Simulation summary

LuAg2O4 (I41/a, #88); r2SCAN meta-GGA; formation energy -1.5 eV atom⁻¹
Y3NiAlS7 (P63); SCAN+rVV10 (remark: doubtful: it includes the strain energy of another functional's geometry); formation energy -1.9 eV atom⁻¹
cubic HfV2O7 (Pa-3, #205); r2SCAN meta-GGA; formation energy -2.9 eV atom⁻¹
Hf8Sn (I4/mmm, #139); r2SCAN meta-GGA; formation energy -0.1 eV atom⁻¹
Ti2NbTaCo4Si4 (Pmm2, #25); PET-OMat-S (machine-learned potential); formation energy -0.4 eV atom⁻¹
Mn2Fe2PdNi3 (P4/mmm, #123); PET-OMat-S (machine-learned potential); formation energy 0.0 eV atom⁻¹
Ba2YSnO6 (Fm-3m, #225); MACE-MPA-0 (machine-learned potential); formation energy -2.7 eV atom⁻¹
PbCdSn2Te2Se2 (Pmmm, #47); DFT-LDA (remark: doubtful: it includes the strain energy of another functional's geometry); formation energy -0.3 eV atom⁻¹
Zr6MoWN12 (Cm, #8); PET-OMat-S (machine-learned potential); formation energy -1.3 eV atom⁻¹
Ca3PtAl3Sn2 (P-62m, #189); r²SCAN+SOC (remark: doubtful: it includes the strain energy of another functional's geometry); formation energy -0.7 eV atom⁻¹
SrScAgSe3 (Cmcm, #63); GGA-PBEsol; formation energy -1.4 eV atom⁻¹
Ca3RhCu (Pmmn, #59); r2SCAN meta-GGA; formation energy -0.2 eV atom⁻¹
RhSbSe4 (C2/m, #12), two-dimensional (2D) nanosheet, 1-layer-thick film; rVV10; formation energy -0.2 eV atom⁻¹
BaSi2 (C2/m); HSE06 hybrid DFT (remark: doubtful: it includes the strain energy of another functional's geometry); formation energy -0.3 eV atom⁻¹; vs measured: BaSi2 (Pnma): formation enthalpy = -36.6 kcal/mol (298 K)
Cu2ZrS3 (C2/m); r2SCAN meta-GGA; formation energy -1.0 eV atom⁻¹
BaMg2PNO8 (P3, #143); GGA-PBEsol; formation energy -2.1 eV atom⁻¹
Cu2NiAsS4 (I-42m, #121); MACE-MPA-0 (machine-learned potential); formation energy -0.2 eV atom⁻¹
Hf3PtS8 (P2/m, #10), two-dimensional (2D) nanosheet, 1-layer-thick film; MACE-MPA-0+D3(BJ) (machine-learned potential); formation energy -1.2 eV atom⁻¹
rock-salt YS; HSE06 hybrid DFT (remark: doubtful: it includes the strain energy of another functional's geometry); formation energy -2.2 eV atom⁻¹
YAgSe2 (P212121, #19); r²SCAN+rVV10+SOC (remark: doubtful: it includes the strain energy of another functional's geometry); formation energy -1.4 eV atom⁻¹
LaIrAl3 (I4mm); BLYP (remark: doubtful: it includes the strain energy of another functional's geometry); formation energy -0.8 eV atom⁻¹
Ba2SrFeSn2O9 (P3m1, #156); r2SCAN meta-GGA; formation energy -2.3 eV atom⁻¹
Ta3NbRu2 (Amm2, #38); DFT-LDA; formation energy -0.3 eV atom⁻¹
SrPdAgSi2 (I-4m2, #119); OFR2 (remark: doubtful: it includes the strain energy of another functional's geometry); formation energy -0.5 eV atom⁻¹